Computed values

r²SCAN+SOC run on HgZnSe2 in P-4m2, holes (remark: The undoped crystal's own electrons and holes change the coefficient by 10 μV/K or more up to 10¹⁸ per cm³ at 600 K and up to 10¹⁹ at 900 K, and the second set's often at heavier doping and lower temperature too. Those values, of which some even have their sign reversed, hang on the gap, and on giving electrons and holes the same relaxation time. r2SCAN usually makes a gap too narrow. HSE06 gives these bands a gap of 0.79 eV) finished: Seebeck coefficient at 900 K (doping 1e+18 per cm³) = -125 μV/K, Seebeck coefficient at 900 K (doping 1e+19 per cm³) = 258 μV/K, Seebeck coefficient at 900 K (doping 1e+20 per cm³) = 270 μV/K, Seebeck coefficient at 900 K (doping 1e+21 per cm³) = 126 μV/K
r²SCAN+SOC run on beta-mercury(II) chromate, CB electrons finished: Seebeck coefficient at 900 K (doping 1e+18 per cm³) = -748 μV/K, Seebeck coefficient at 900 K (doping 1e+19 per cm³) = -550 μV/K, Seebeck coefficient at 900 K (doping 1e+20 per cm³) = -353 μV/K, Seebeck coefficient at 900 K (doping 1e+21 per cm³) = -172 μV/K
HSE06+SOC run on monoclinic ScB3O6 in C2, CB electrons finished: Seebeck coefficient at 900 K (doping 1e+18 per cm³) = -756 μV/K, Seebeck coefficient at 900 K (doping 1e+19 per cm³) = -558 μV/K, Seebeck coefficient at 900 K (doping 1e+20 per cm³) = -360 μV/K, Seebeck coefficient at 900 K (doping 1e+21 per cm³) = -167 μV/K
HSE06+SOC run on orthorhombic Ag3SbS4 in Pmn2_1, CB electrons finished: Seebeck coefficient at 900 K (doping 1e+18 per cm³) = -429 μV/K, Seebeck coefficient at 900 K (doping 1e+19 per cm³) = -239 μV/K, Seebeck coefficient at 900 K (doping 1e+20 per cm³) = -93 μV/K
r²SCAN+SOC run on tetragonal ZnBeS2 in I-42d, free holes finished: Seebeck coefficient at 900 K (doping 1e+18 per cm³) = 746 μV/K, Seebeck coefficient at 900 K (doping 1e+19 per cm³) = 548 μV/K, Seebeck coefficient at 900 K (doping 1e+20 per cm³) = 352 μV/K, Seebeck coefficient at 900 K (doping 1e+21 per cm³) = 169 μV/K
HSE06+SOC run on trigonal AgScS2 in P-3m1, free holes finished: Seebeck coefficient at 900 K (doping 1e+18 per cm³) = 747 μV/K, Seebeck coefficient at 900 K (doping 1e+19 per cm³) = 549 μV/K, Seebeck coefficient at 900 K (doping 1e+20 per cm³) = 356 μV/K, Seebeck coefficient at 900 K (doping 1e+21 per cm³) = 180 μV/K
HSE06+SOC run on BaCaZnTe3 in Cmcm, holes finished: Seebeck coefficient at 900 K (doping 1e+18 per cm³) = 620 μV/K, Seebeck coefficient at 900 K (doping 1e+19 per cm³) = 423 μV/K, Seebeck coefficient at 900 K (doping 1e+20 per cm³) = 236 μV/K, Seebeck coefficient at 900 K (doping 1e+21 per cm³) = 83 μV/K
r²SCAN+SOC run on AgAuF4 in I4/mcm, holes (remark: The undoped crystal's own electrons and holes change the coefficient by 10 μV/K or more up to 10¹⁹ per cm³ at 900 K, and the second set's often at heavier doping and lower temperature too. Those values hang on the gap, and on giving electrons and holes the same relaxation time. r2SCAN usually makes a gap too narrow. HSE06 gives these bands a gap of 2.66 eV; The holes are so heavy that they may hop rather than move in bands, which the calculation assumes) finished: Seebeck coefficient at 900 K (doping 1e+18 per cm³) = 33 μV/K, Seebeck coefficient at 900 K (doping 1e+19 per cm³) = 635 μV/K, Seebeck coefficient at 900 K (doping 1e+20 per cm³) = 463 μV/K, Seebeck coefficient at 900 K (doping 1e+21 per cm³) = 265 μV/K
r²SCAN+SOC run on rhombohedral Bi3Mg2Sb3O14 in R-3m, free holes finished: Seebeck coefficient at 900 K (doping 1e+18 per cm³) = 803 μV/K, Seebeck coefficient at 900 K (doping 1e+19 per cm³) = 605 μV/K, Seebeck coefficient at 900 K (doping 1e+20 per cm³) = 406 μV/K, Seebeck coefficient at 900 K (doping 1e+21 per cm³) = 206 μV/K
HSE06+SOC run on AgCd2GaSe4 in I-42m, electrons finished: Seebeck coefficient at 900 K (doping 1e+18 per cm³) = -370 μV/K, Seebeck coefficient at 900 K (doping 1e+19 per cm³) = -185 μV/K, Seebeck coefficient at 900 K (doping 1e+20 per cm³) = -64 μV/K
r²SCAN+SOC run on hexagonal Ba3SrNb2O9 in P6_3/mmc, free holes finished: Seebeck coefficient at 900 K (doping 1e+18 per cm³) = 778 μV/K, Seebeck coefficient at 900 K (doping 1e+19 per cm³) = 580 μV/K, Seebeck coefficient at 900 K (doping 1e+20 per cm³) = 383 μV/K, Seebeck coefficient at 900 K (doping 1e+21 per cm³) = 195 μV/K
HSE06+SOC run on orthorhombic stannic oxide in Pbcn, CB electrons finished: Seebeck coefficient at 900 K (doping 1e+18 per cm³) = -447 μV/K, Seebeck coefficient at 900 K (doping 1e+19 per cm³) = -254 μV/K, Seebeck coefficient at 900 K (doping 1e+20 per cm³) = -94 μV/K
r²SCAN+SOC run on PbCdO3 in Pnma, holes (remark: The undoped crystal's own electrons and holes change the coefficient by 10 μV/K or more up to 10¹⁹ per cm³ at 300 K, up to 10²⁰ at 600 K and up to 10²¹ at 900 K, and the second set's often at heavier doping and lower temperature too. Those values, of which some even have their sign reversed, hang on the gap, and on giving electrons and holes the same relaxation time. r2SCAN usually makes a gap too narrow. HSE06 gives these bands a gap of 0.80 eV) finished: Seebeck coefficient at 900 K (doping 1e+18 per cm³) = -108 μV/K, Seebeck coefficient at 900 K (doping 1e+19 per cm³) = -109 μV/K, Seebeck coefficient at 900 K (doping 1e+20 per cm³) = -86 μV/K, Seebeck coefficient at 900 K (doping 1e+21 per cm³) = 222 μV/K
HSE06+SOC run on tetragonal ordered Ba0.5Sr0.5TiO3 in P4/mmm, free holes finished: Seebeck coefficient at 900 K (doping 1e+18 per cm³) = 847 μV/K, Seebeck coefficient at 900 K (doping 1e+19 per cm³) = 649 μV/K, Seebeck coefficient at 900 K (doping 1e+20 per cm³) = 451 μV/K, Seebeck coefficient at 900 K (doping 1e+21 per cm³) = 254 μV/K
HSE06+SOC run on Rh2O3(III)-type indium sesquioxide, CB electrons finished: Seebeck coefficient at 900 K (doping 1e+18 per cm³) = -433 μV/K, Seebeck coefficient at 900 K (doping 1e+19 per cm³) = -241 μV/K, Seebeck coefficient at 900 K (doping 1e+20 per cm³) = -85 μV/K
r²SCAN+SOC run on monoclinic Na2TiOS2 in P2_1/c, CB electrons (remark: The electrons are so heavy that they may hop rather than move in bands, which the calculation assumes) finished: Seebeck coefficient at 900 K (doping 1e+18 per cm³) = -845 μV/K, Seebeck coefficient at 900 K (doping 1e+19 per cm³) = -646 μV/K, Seebeck coefficient at 900 K (doping 1e+20 per cm³) = -448 μV/K, Seebeck coefficient at 900 K (doping 1e+21 per cm³) = -248 μV/K